First-principles data

Sn2S3 (tin sesquisulfide), point defect v_S⁰ (4-fold site) in a sheet, cell size N_atoms = 30 / TASK / ionization potential: 5.37 eV
Heusler TiCu2In (space group Fm-3m, cubic), point defect v_In⁰, cell size N_atoms = 32 / DFT-PBEsol / density of states within about 0.4 eV of the Fermi level: 0.498 states/eV per atom
LaTaO4 (space group Cmc21), Pd substituting for Ta, 25% Pd / WC / net spin moment of the cell: 1 μB
Sr5Zn6 (space group Cmmm, orthorhombic), point defect v_Zn⁰ (site 3 of 3), cell size N_atoms = 33 / MS1 / density of states within about 0.4 eV of the Fermi level: 0.823 states/eV per atom